Computed values

TaCoSi (Pnma) was studied in mBEEF, where its V/N equals 13 Å³/atom. Sc2Ge2Te7 (C2/m) was studied in PET-OMAD-S (machine-learned potential), where its formation energy equals -0.3 eV/atom. Ge2Sn2SeTe3 (C2/m) was studied in MACE-MPA-0 (machine-learned potential), where its lowest optical-branch frequency at the BZ center (negative for an imaginary mode) equals -61.18 cm⁻¹. Within GGA-PBEsol, Cs$_2$SrZn$_2$S$_4$ (C2/m) is found to have a compression modulus of 28 GPa.